| formula | system | method | remark | ¹¹⁵In NMR quadrupolar coupling parameter C_Q [MHz] | η (EFG) |
|---|---|---|---|---|---|
| amorphous In2O3 | In atom (bonded to 6 O; 2.78 Å from the defect) at an O vacancy (charge +2; the missing O was bonded to 4 In; nearest metals In at 2.2 Å, In at 2.6 Å, In at 2.7 Å, In at 2.8 Å and In at 3.6 Å) | r²SCAN | such values missed their lab check, which had only other elements; a learned potential made the glass; includes a lasting rearrangement of the glass | 183 | 0.35 |